RuTiYSi₂(112) surface [#119], top layer Si, then YTiRu
functional: r2SCAN
outward relaxation of surface Si atoms relative to the slab center: -0.04 Å

La2CuGaSe5 [Cmc21], N on Se's site, site 4a at 0 0.29 0.03
functional: HSE06
transition level ε(0/-) measured from the VBM: 0.53 eV
transition level ε(0/-) measured down from the CBM: 0.87 eV

Sc2Cu2In [P4/mbm], neutral Sc vacancy, Sc-rich
functional: r2SCAN
remark: ends as Cu on Sc's site beside a vacancy of Cu
unrelaxed E_form: 3.08 eV
total moment difference (final − initial): 0.0 Bohr magnetons

AgSmAs₂(112) surface [#129], top layer As, then Sm
functional: r2SCAN
workfunction: 4.35 eV